ScCuGa2 (P4/mmm), Zr substituting for Sc, 1 in 8 by HSE06 → N(E) within ~0.4 eV of E_F 0.389 states/eV per atom
AlSr3O (Pm-3m), neutral H interstitial defect (H_i), periodic cell with 40 atoms by mBEEF → N(E) within ~0.4 eV of E_F 0.592 states/eV per atom
Nb4Ta2As3P3 (P1) by r2SCAN → N(E) within ~0.4 eV of E_F 0.211 states/eV per atom
ZnCa4Sr3 (P4/mmm), neutral C interstitial defect (C_i), periodic cell with 32 atoms by HSE06 → N(E) within ~0.4 eV of E_F 0.853 states/eV per atom
InAg2AuSc4 (R-3m), neutral Au vacancy (V_Au), periodic cell with 32 atoms by r2SCAN → N(E) within ~0.4 eV of E_F 0.819 states/eV per atom
CuAgBaAs2 (P4/nmm) by PBEsol+D3(BJ) → N(E) within ~0.4 eV of E_F 0.394 states/eV per atom
Al5Cu3Ir2 (C2/m), Pd dopant on a Cu site (Pd_Cu) (10-fold site), sublattice concentration 1/12 by r2SCAN+SOC → N(E) within ~0.4 eV of E_F 0.293 states/eV per atom
InAg2La5 (I4/mcm), neutral In vacancy (V_In), periodic cell with 32 atoms by r2SCAN → N(E) within ~0.4 eV of E_F 1.224 states/eV per atom
CuSr2Ba (R3m), Na dopant on a Sr site (Na_Sr) (site 1 of 2), sublattice concentration 1/14 by PBEsol → N(E) within ~0.4 eV of E_F 1.014 states/eV per atom
Al12Mo (Im-3), Nb dopant on an Al site (Nb_Al), sublattice concentration 1/48 by HSE06 → N(E) within ~0.4 eV of E_F 0.287 states/eV per atom
ε-FeSi-type NiSi, Ti dopant on a Si site (Ti_Si), sublattice concentration 1/16 by HSEsol → N(E) within ~0.4 eV of E_F 0.285 states/eV per atom
Nb4MoSi3 (C2/c), Cr substituting for Mo, 1 in 4 by r2SCAN+rVV10 → N(E) within ~0.4 eV of E_F 0.565 states/eV per atom
In8Mg3Ca3 (C2/m), neutral Mg vacancy (V_Mg) (next to 4 In and 4 Mg), periodic cell with 28 atoms by PBEsol → N(E) within ~0.4 eV of E_F 0.372 states/eV per atom
BaSi2 (P6/mmm), Cu dopant on a Si site (Cu_Si), sublattice concentration 1/24 by PBEsol → N(E) within ~0.4 eV of E_F 0.472 states/eV per atom
AgPd2Sr2 (P4/mbm), In dopant on a Pd site (In_Pd), sublattice concentration 1/12 by HSE06 → N(E) within ~0.4 eV of E_F 0.370 states/eV per atom
Mg4AuCu (I422), neutral Au vacancy, 48-atom cell by r2SCAN+SOC → N(E) within ~0.4 eV of E_F 0.349 states/eV per atom
NiPt2Y3 (P21/m), Sc dopant on an Y site (Sc_Y) (next to 1 Ni and 6 Pt), sublattice concentration 1/12 by BEEF-vdW → N(E) within ~0.4 eV of E_F 0.661 states/eV per atom
NiOsY2Si2Ge2 (Pm) by r2SCAN → N(E) within ~0.4 eV of E_F 0.455 states/eV per atom, ΔH_mix relative to Y2OsNiGe4 (Amm2) and Y2OsNiSi4 (Amm2) 1.303 meV/atom
PtScRa2O6 (Fm-3m), Ir dopant on a Pt site (Ir_Pt), sublattice concentration 1/4 by v2-sregTM (remark: doubtful: the cells may be in different spin or electronic states, so their differences needn't come from the stated change) → N(E) within ~0.4 eV of E_F 0.454 states/eV per atom
V6WMo (P4/mmm), neutral V vacancy (site 2 of 3), 32-atom cell by PBEsol → N(E) within ~0.4 eV of E_F 1.330 states/eV per atom
Ag2SrGeSi (I4mm), Al dopant on a Si site (Al_Si), sublattice concentration 1/5 by r2SCAN+SOC → N(E) within ~0.4 eV of E_F 0.327 states/eV per atom
Si6CGe5 (Pm) by vdW-DF2 → N(E) within ~0.4 eV of E_F 0.067 states/eV per atom
Al8YCa3 (P3m1), Na dopant on a Ca site (Na_Ca) (next to 12 Al and 4 Ca), sublattice concentration 1/9 by EV93 → N(E) within ~0.4 eV of E_F 0.500 states/eV per atom
Ta2HfGe2 (P4/mbm) by HSE06 → N(E) within ~0.4 eV of E_F 0.238 states/eV per atom
Ni8ZrLaB2 (P6/mmm) by PBEsol → N(E) within ~0.4 eV of E_F 0.598 states/eV per atom
CuCoTi2 (P4mm), Nb dopant on a Ti site (Nb_Ti) (next to 2 Co, 4 Cu and 8 Ti), sublattice concentration 1/16 by r2SCAN → N(E) within ~0.4 eV of E_F 0.804 states/eV per atom, DOS spin polarization near E_F -25.52 %, net spin magnetisation per cell 7.917 μB, max. atomic spin moment m_s 1.456 μB
AlAu2 (Cmc21) by PBEsol → N(E) within ~0.4 eV of E_F 0.286 states/eV per atom
Sr6Zn5Al (P2/m), Pb substituting for Al, 1 in 4 by optB88-vdW → N(E) within ~0.4 eV of E_F 0.679 states/eV per atom
ZrPdZn11 (P-1) by PBEsol → N(E) within ~0.4 eV of E_F 0.309 states/eV per atom
Ir4Ca3Si4 (I-42m), Ag dopant on an Ir site (Ag_Ir), sublattice concentration 1/12 by HSE12 → N(E) within ~0.4 eV of E_F 0.266 states/eV per atom
Rh4Co (C2/m) by LDA → N(E) within ~0.4 eV of E_F 1.368 states/eV per atom, DOS spin polarization near E_F -5.06 %, max. atomic spin moment m_s 1.552 μB
HgYb (Pm-3m), neutral Yb antisite on the Hg site (Yb_Hg), periodic cell with 32 atoms by HSE06 (remark: doubtful) → N(E) within ~0.4 eV of E_F 0.454 states/eV per atom